{"formula": "ZnRhIr2", "sg": "I-4m2", "xc": "DFT-HSE06", "computed band-gap energy [eV]": 0.00}
{"formula": "ordered NiGa0.5Al0.5", "sg": "P63/mmc", "xc": "DFT-PBEsol", "density of states N(E) averaged over approximately EF ± 0.2 eV [states/eV per atom]": 0.448, "relative total energy (Fm-3m phase taken as zero) [meV per atom]": 45.03}